First-principles data

Y5ZrSb6 [C2/m, no. 12], neutral Zr-on-Y antisite (site 2 of 3), 36-atom simulation cell, with respect to the elemental phases by HSE06 hybrid DFT (remark: doubtful: it includes the strain energy of another functional's geometry) → defect formation energy 1.71 eV
Sc3Cu2Zn [P-3m1, no. 164], neutral Zn-on-Cu antisite (site 1 of 3), 36-atom simulation cell, with respect to the elemental phases by r2SCAN meta-GGA → defect formation energy -0.20 eV
CaZn2P2 [P-3m1, no. 164], neutral Zn vacancy defect, 30-atom simulation cell, with respect to the elemental phases by WC (remark: doubtful: it includes the strain energy of another functional's geometry) → defect formation energy 2.22 eV
CaPd4Au8 [C2/m, no. 12], neutral interstitial O atom, 26-atom simulation cell, with respect to the elemental phases by DFT-LDA (remark: doubtful: it includes the strain energy of another functional's geometry) → defect formation energy -1.11 eV
CaZnSi [P63/mmc, no. 194], neutral Ca vacancy defect, 54-atom simulation cell, with respect to the elemental phases by r2SCAN meta-GGA (remark: doubtful) → defect formation energy 3.26 eV
Mg4RhCu3 [P4/mmm, no. 123], neutral Mg-on-Cu antisite (site 3 of 3), 32-atom simulation cell, with respect to the elemental phases by DFT (PBEsol) → defect formation energy 0.60 eV
V3W [P4/mmm, no. 123], neutral W vacancy defect, W-rich limit, 32-atom supercell by DFT (PBEsol) → defect formation energy 3.42 eV
SnCo3Ge2 [P6/mmm, no. 191], neutral Sn vacancy defect, 36-atom simulation cell, with respect to the elemental phases by DFT (PBEsol) → defect formation energy 3.50 eV
ScIn3Al4N8 [C2, no. 5], neutral Sc-on-In antisite (site 2 of 2), 32-atom simulation cell, with respect to the elemental phases by r2SCAN meta-GGA → defect formation energy -3.37 eV
Cd3ZnS2Se2 [Amm2, no. 38], neutral S vacancy defect (4-fold site), 32-atom simulation cell, with respect to the elemental phases by DFT-LDA (remark: doubtful: it includes the strain energy of another functional's geometry) → defect formation energy 1.81 eV
Bi3SbS2Te4 [P1], neutral Te vacancy (next to 1 Bi and 2 Sb), 30-atom cell, from the pure elements by rVV10 → defect formation energy 1.35 eV
Ti4N3 [Cmmm], neutral Ti vacancy (4-fold site), 28-atom cell, N-rich by OFR2 (remark: doubtful: it includes the strain energy of another functional's geometry) → defect formation energy -0.09 eV
Hf2TaS5Te [P3m1, no. 156], neutral S vacancy defect (site 4 of 5), 36-atom simulation cell, with respect to the elemental phases by vdW-DF3-opt1 (remark: doubtful: it includes the strain energy of another functional's geometry) → defect formation energy 4.35 eV
Ag14GaGe [Amm2], neutral Ag vacancy (site 7 of 7), 32-atom cell, from the pure elements by DFT (PBEsol) → defect formation energy 0.86 eV
CaCuSn [P31m, no. 157], neutral Ca vacancy defect, 27-atom simulation cell, with respect to the elemental phases by optPBE-vdW (remark: doubtful: it includes the strain energy of another functional's geometry) → defect formation energy 2.21 eV
GdMn4Cu3O12 [Im-3, no. 204], neutral Gd-on-Cu antisite, 40-atom simulation cell, with respect to the elemental phases by r2SCAN meta-GGA (remark: doubtful) → defect formation energy -5.93 eV
monazite-type PbSeO4, neutral O vacancy defect (site 3 of 4), 24-atom simulation cell, with respect to the elemental phases by DFT (PBEsol) → defect formation energy 0.96 eV
Sc3NiAl5 [P31m, no. 157], neutral interstitial Ar atom, 27-atom simulation cell, with respect to the elemental phases by HSE06 hybrid DFT (remark: doubtful: it includes the strain energy of another functional's geometry) → defect formation energy 6.80 eV
Mo3Se3I [R-3, no. 148], neutral Se-on-I antisite, 28-atom simulation cell, with respect to the elemental phases by DFT (PBEsol) → defect formation energy 0.28 eV
SrRh6As4 [P-6m2, no. 187], neutral Rh vacancy defect (11-fold site), 33-atom simulation cell, with respect to the elemental phases by r2SCAN meta-GGA → defect formation energy 1.11 eV
SrCaSi [P31m, no. 157], neutral interstitial N atom, 27-atom simulation cell, with respect to the elemental phases by DFT-LDA (remark: doubtful: it includes the strain energy of another functional's geometry) → defect formation energy -1.91 eV
Hf2TaMoSi2 [Pmc21, no. 26], neutral Mo-on-Hf antisite (9-fold site), 24-atom simulation cell, with respect to the elemental phases by HSE06 hybrid DFT (remark: doubtful: it includes the strain energy of another functional's geometry) → defect formation energy 2.16 eV
Hf4NiSi [P4/mcc, no. 124], neutral Hf-on-Ni antisite, 24-atom simulation cell, with respect to the elemental phases by DFT-LDA (remark: doubtful: it includes the strain energy of another functional's geometry) → defect formation energy 1.67 eV
Sr2PdNi3Sn4 [P-4m2, no. 115], neutral Sn interstitial, 30-atom simulation cell, with respect to the elemental phases by HSE06 hybrid DFT (remark: doubtful: it includes the strain energy of another functional's geometry) → defect formation energy 1.46 eV
MoO3 [Pnna], neutral O vacancy (next to 1 Mo), 32-atom cell, O-rich by r2SCAN meta-GGA (remark: doubtful: it includes the strain energy of another functional's geometry) → defect formation energy 3.71 eV
In4Al4P3As5 [Cm, no. 8], neutral In-on-Al antisite (next to 4 As), 32-atom simulation cell, with respect to the elemental phases by vdW-DF2 (remark: doubtful: it includes the strain energy of another functional's geometry) → defect formation energy 1.72 eV
YSc2InN [P4/mmm, no. 123], neutral interstitial H atom, 30-atom simulation cell, with respect to the elemental phases by vdW-DF3-opt2 (remark: doubtful: it includes the strain energy of another functional's geometry) → defect formation energy -0.03 eV
Y6ZnGeN8 [P-42m], neutral N vacancy (next to 3 Y and 1 Zn), 32-atom cell, from the pure elements by r2SCAN+D3(BJ)-ATM (remark: doubtful: the cell isn't fully relaxed) → defect formation energy 2.61 eV
NbVP [P31m, no. 157], neutral Nb-on-vanadium antisite, 27-atom simulation cell, with respect to the elemental phases by r2SCAN+SOC (remark: doubtful: it includes the strain energy of another functional's geometry) → defect formation energy 0.66 eV
In4GaN5 [R3m], neutral F interstitial, 30-atom cell, from the pure elements by SevenNet-0 (machine-learned potential) → defect formation energy -1.56 eV
Hf3S5Te [P31m], neutral S-on-Te antisite, 54-atom cell, from the pure elements by optB86b-vdW (remark: doubtful: it includes the strain energy of another functional's geometry) → defect formation energy -1.42 eV
Ge2Si3 [I-4m2], neutral Si vacancy (site 2 of 3), 30-atom cell, Ge-rich by TPSS (remark: doubtful: it includes the strain energy of another functional's geometry) → defect formation energy 3.37 eV